First-principles data

Calculations on GeSb4Se7 (space group No. 164) with rev-vdW-DF2 yield an atomic volume of 26.3 A^3/atom.
Calculations on VCu (space group No. 221) with DFT-HSE06 yield a heat of formation of 0.35 eV atom⁻¹.
Calculations on MnRu2PtNi4 (space group P4/mmm) (on the lattice of MnCo2PtNi4) with PBEsol+SOC yield a theoretical band-gap energy of 0.00 eV.
Calculations on Zn3Cd3S5Se (space group No. 1) with DFT-r2SCAN yield a mass per unit volume of 4.675 g cm⁻³, a mean nearest-neighbour distance of 2.396 Å, a lattice parameter along the a axis of 6.947 Å, a unit cell dimension b of 6.975 Å, a unit-cell parameter c of 7.639 Å and a ⟨d_NN⟩ (Cd site, 4-fold coordination) of 2.558 Å.
With DFT-r2SCAN, we obtain for Ti4MoCo (space group No. 65) a heat of formation of -0.12 eV atom⁻¹.
Calculations on antiperovskite Li3SeH ((111) plane strained biaxially by +1%) with DFT (LDA) yield a strain energy per atom of 0.771 meV atom⁻¹ and a mean biaxial stress (tension positive) of 1.124 GPa.
Calculations on SiCl2F3Br (space group No. 64) (pressurized to 0.5 GPa) with rVV10 yield an orientationally averaged effective hole mass (harmonic average) of 2.318 m_e.
Calculations on niobium(II) sulfide (space group No. 225) with PET-MAD-S 1.6 (machine-learned potential) yield a total energy with respect to the NiAs structure type of 493.0 meV atom⁻¹.
With MACE-MPA-0 (machine-learned potential), we obtain for RuNi2Cu2 (space group No. 44) a heat of formation of 0.15 eV atom⁻¹.
Calculations on TiNbCr2N4 (space group No. 25) (pressurized to 4.5 GPa) with DFT-r2SCAN yield a power reflection coefficient at 589 nm of 48.19 %, a 589 nm refractive index of 2.201, a k at 589 nm of 2.598, a 193 nm refractive index of 2.365 and a k at 193 nm of 1.776.
With DFT (LDA), we obtain for NbWMo2 (space group Fm-3m) (on the lattice of NbWCr2) a N(E) within ~0.2 eV of E_F of 0.490 states/eV per atom.
Calculations on Zn2In2GaGe (space group No. 1) ((001) plane strained biaxially by +0.8%) with DFT-r2SCAN yield an atomic volume of 20.1 A^3/atom.
Calculations on VW2Si6 (space group No. 71) with PET-OMAD-S (machine-learned potential) yield an atomic volume of 13.1 A^3/atom.
With PET-MAD-S 1.6 (machine-learned potential), we obtain for ordered Mg0.6Hg0.4S (space group No. 119) a heat of formation of -1.09 eV atom⁻¹.
Calculations on Ag8Cd (space group No. 139) with DFT-HSE06 yield a N(E) within ~0.2 eV of E_F of 0.264 states/eV per atom.
With PET-OMat-S (machine-learned potential), we obtain for CdZn6Se7 (space group No. 160) an atomic volume of 24.5 A^3/atom.
With DFT-PBEsol, we obtain for CoPdB2 (space group No. 14) (+1% strain applied along the [010] axis) a lattice parameter along the a axis of 6.168 Å, a unit cell dimension b of 4.086 Å, a unit-cell parameter c of 5.654 Å, a mass per unit volume of 8.716 g cm⁻³, a mean nearest-neighbour distance of 1.969 Å and a minimum first-shell coordination distance d_min of B of 1.725 Å.
With DFT-PBEsol, we obtain for Cs2IrCl2Br4 (space group No. 139) an atomic volume of 31.4 A^3/atom.
Calculations on CsKInBi (space group No. 160) with DFT-r2SCAN (remark: without LO-TO splitting) yield an ω_max(Γ) of 147 cm-1.
With PET-OMat-S (machine-learned potential), we obtain for Hf5Ti2N3 (space group R-3m) an isotropic shear modulus μ (Hill approximation) of 85.80 GPa, an E_VRH of 216.2 GPa, a c11 of 286.3 GPa, a c12 of 98.16 GPa, a c13 of 73.68 GPa and a c33 of 287.2 GPa.
Calculations on TiW5Al2 (space group P-4m2) with EAM (force field) yield an isotropic shear modulus μ (Hill approximation) of 101.5 GPa, an E_VRH of 268.7 GPa, a c11 of 441.5 GPa, a c12 of 154.8 GPa, a c13 of 156.8 GPa and a c33 of 463.0 GPa.
With rMGGAC, we obtain for ordered Mg0.25Hg0.75S0.5Se0.5 (space group No. 160) an electron effective mass of 0.11 m_e.
Calculations on CaPt3Si2 (space group No. 191) with BLYP yield a c33 of 240.7 GPa, a c44 of 32.73 GPa, a Poisson's ratio (Hill) of 0.409, a polycrystalline longitudinal elastic wave velocity v_l of 3.878 km/s, a transverse acoustic velocity v_T in polycrystalline form of 1.519 km/s and a θ_D^el of 193.8 K.
Calculations on Mg2Ni2Si3 (space group No. 12) (pressurized to 2 GPa) with GAM yield a N(E) within ~0.2 eV of E_F of 0.279 states/eV per atom.